Within LDA, Zn substituting for Ag in Hf2AgCu in P4mm (1 in 8) (remark: doubtful: it includes the strain energy of another functional's geometry) is found to have a substitutional energy of 0.04 eV.
Sb substituting for Hf in 1T-HfSe2 in P-3m1 (1 in 9) was studied in r2SCAN+rVV10 (remark: doubtful: it includes the strain energy of another functional's geometry), where its substitutional energy equals 4.48 eV.
A manganese substitutional on titanium in TiV3In2C2 in No. 156 (site fraction 1/4) was studied in PBEsol, where its substitutional energy equals 1.71 eV.
Within LDA, a phosphorus substitutional on tellurium (next to 4 Ag and 2 Bi) in Ag3BiTe4 in No. 12 (site fraction 1/12) (remark: doubtful: it includes the strain energy of another functional's geometry) is found to have a substitutional energy of 0.77 eV.